hexagonal Y2Co12Si7 [P-6, hexagonal] by DFT (r2SCAN) → 11 component of the elastic stiffness tensor in Voigt notation 287 GPa, 12 component of the elastic stiffness tensor in Voigt notation 149 GPa, 13 component of the elastic stiffness tensor in Voigt notation 121 GPa, 33 component of the elastic stiffness tensor in Voigt notation 261 GPa, 44 component of the elastic stiffness tensor in Voigt notation 114 GPa
Cr2NiRu [I4/mmm] by DFT (r2SCAN) → Ni quadrupolar coupling constant CQ (absolute value) 6.98 MHz, highest nuclear quadrupole resonance frequency of nickel 3.49 MHz, ruthenium electric field gradient (Vzz) 3.67 ×10²¹ V/m², Ru quadrupolar asymmetry parameter ηQ 0.00, Ru quadrupolar coupling constant CQ (absolute value) 40.8 MHz, highest nuclear quadrupole resonance frequency of ruthenium 12.2 MHz
trigonal La3Rh9B2As [P-3m1, trigonal] by DFT (r2SCAN) → PDOS(EF) of lanthanum 5d orbitals per eV per atom of La 0.047, PDOS(EF) of lanthanum 4f orbitals per eV per atom of La 0.007, PDOS(EF) of rhodium 4d orbitals per eV per atom of Rh 0.61, PDOS(EF) of boron 2p orbitals per eV per atom of B 0.022, PDOS(EF) of arsenic 4s orbitals per eV per atom of As 0.002, PDOS(EF) of arsenic 4p orbitals per eV per atom of As 0.027
tetragonal HgAu2O4 [I41/a, tetragonal] by DFT (r2SCAN) → VB1–VB2 splitting 0.35 eV
hexagonal YIr3Si2 [P6/mmm, hexagonal] by DFT (r2SCAN) → mean net atomic charge of Y from Bader analysis 1.89 e, mean net atomic charge of Ir from Bader analysis -1.37 e, mean net atomic charge of Si from Bader analysis 1.11 e
monoclinic Sr3Ce2ZrN6 [C2/m, monoclinic] by r2SCAN shifted to the HSE06 gap → refractive index at 589 nm approximately along c* 3.29, nb(589 nm) 3.54, refractive index for 589 nm light polarised at an angle of 3° to the a-axis 3.59
orthorhombic LiYbBi [Pnma, orthorhombic] by r2SCAN+rVV10 → color coordinate L* 68, CIELAB a* (+ red, − green) -1, b* coordinate in CIELAB colour space -6, C* 6
TaV2W2Si10 [I4/mmm] by DFT (r2SCAN) → interband ε2 at 0.5 eV 49, interband ε2 at 0.75 eV 33, interband ε2 at 1 eV 18, interband ε2 at 1.25 eV 13, interband ε2 at 1.5 eV 9.9, interband ε2 at 2 eV 16